Simulation summary

Calculations on hexagonal rubidium zinc phosphide RbZnP (P-6m2) with PET-OMat-S (machine-learned potential) yield a c44 of 11.39 GPa, an isotropic Poisson ratio (VRH) of 0.239, a v_L (polycrystal) of 4.140 km s⁻¹, an aggregate shear-wave velocity V_S of 2.424 km s⁻¹ and a θ_D^el of 266.7 K. Calculations on tetragonal indium gadolinium platinum germanide InGdPtGe2 (I-4m2) with GGA-PBEsol yield a c44 of -0.70 GPa and a highest spin magnetic moment among all atomic sites of 6.931 Bohr magnetons. Calculations on cubic MgTiNiCu intermetallic (F-43m) with GGA-PBEsol yield a c44 of 71.03 GPa, an isotropically averaged Drude plasma energy of 4.325 eV, a ρ × λ (directional average) of 9.316 10⁻¹⁶ Ω m², an isotropic Poisson ratio (VRH) of 0.317, a v_L (polycrystal) of 5.780 km s⁻¹ and an aggregate shear-wave velocity V_S of 2.994 km s⁻¹. Calculations on Hf2Mn3Fe (R-3m) with HSE06 (remark: doubtful) yield a c44 of 69.01 GPa, an isotropic Poisson ratio (VRH) of 0.205, a v_L (polycrystal) of 4.692 km s⁻¹, an aggregate shear-wave velocity V_S of 2.857 km s⁻¹ and a θ_D^el of 363.2 K. With PET-OMAD-S (machine-learned potential), we obtain for trigonal strontium calcium selenide SrCa2Se3 (P-3m1) a c44 of 38.44 GPa, an isotropic Poisson ratio (VRH) of 0.236, a v_L (polycrystal) of 4.600 km s⁻¹, an aggregate shear-wave velocity V_S of 2.702 km s⁻¹ and a θ_D^el of 298.4 K. With GGA-PBEsol, we obtain for tetragonal cadmium mercury zinc selenide Cd2HgZnSe4 (P-4m2) a c44 of 24.38 GPa, an isotropic Poisson ratio (VRH) of 0.357, a v_L (polycrystal) of 3.526 km s⁻¹, an aggregate shear-wave velocity V_S of 1.663 km s⁻¹ and a θ_D^el of 186.3 K. Calculations on tetragonal LiAgZnSiSe4 (I-4) with PET-MAD-S 1.6+D3(BJ) (machine-learned potential) yield a c44 of 21.21 GPa, an isotropic Poisson ratio (VRH) of 0.326, a v_L (polycrystal) of 3.999 km s⁻¹, an aggregate shear-wave velocity V_S of 2.033 km s⁻¹ and a θ_D^el of 239.4 K. With PET-OMat-S (machine-learned potential), we obtain for tetragonal niobium nickel silicide NbNi2Si2 (P4/mbm) a c44 of 43.28 GPa, an isotropic Poisson ratio (VRH) of 0.324, a v_L (polycrystal) of 6.364 km s⁻¹, an aggregate shear-wave velocity V_S of 3.245 km s⁻¹ and a θ_D^el of 464.2 K. Calculations on tetragonal HfNbSn intermetallic (I4mm) with PET-OMat-S (machine-learned potential) yield a c44 of 80.67 GPa, an isotropic Poisson ratio (VRH) of 0.288, a v_L (polycrystal) of 4.497 km s⁻¹, an aggregate shear-wave velocity V_S of 2.453 km s⁻¹ and a θ_D^el of 297.2 K. Calculations on tetragonal YGaO2S (P4mm) with PET-OMAD-S (machine-learned potential) yield a c44 of 36.75 GPa, an isotropic Poisson ratio (VRH) of 0.290, a v_L (polycrystal) of 6.077 km s⁻¹, an aggregate shear-wave velocity V_S of 3.307 km s⁻¹ and a θ_D^el of 443.1 K. Calculations on tetragonal CuIn3P2Se2 (P-4m2) with GGA-PBEsol yield a c44 of 35.49 GPa, an isotropic Poisson ratio (VRH) of 0.318, a v_L (polycrystal) of 4.333 km s⁻¹, an aggregate shear-wave velocity V_S of 2.237 km s⁻¹ and a θ_D^el of 255.8 K. Calculations on rhombohedral Sc6TeS12 (R-3) with SevenNet-0 (machine-learned potential) yield a c44 of 25.69 GPa, an isotropic Poisson ratio (VRH) of 0.354, a v_L (polycrystal) of 5.588 km s⁻¹, an aggregate shear-wave velocity V_S of 2.653 km s⁻¹ and a θ_D^el of 321.6 K.